Calculations on the reaction NH2* + O* → NH* + OH* on Ru(10-15) with optB88-vdW//rev-vdW-DF2 (remark: the same calculation in rev-vdW-DF2 missed its lab check) yield an activation barrier from the separately adsorbed reactants of 1.50 eV.
With rev-vdW-DF2, we obtain for the reaction CH3NCH2* + O* → CH3NCH* + OH* on Mo(110) (remark: this method missed its lab check; a lower path, on which other bonds change too, may exist) an activation barrier from the separately adsorbed reactants of 1.51 eV.
With RPBE//rev-vdW-DF2, we obtain for the reaction Ir(acac)(CO)2* + O* → Ir(CH3C(O)CC(CH3)O)(CO)2* + OH* on Ir(211) (acac: acetylacetonate) an activation barrier from the separately adsorbed reactants of 2.40 eV.
Calculations on the reaction HF* + O* → OH* + F* on Rh(211) with r2SCAN+rVV10//rev-vdW-DF2 (remark: the same calculation in rev-vdW-DF2 missed its lab check; a lower minimum lies just before the saddle; the slab's lower magnetic state isn't used; the top lies below the separated reactants or products) yield an activation barrier from the separately adsorbed reactants of -0.13 eV.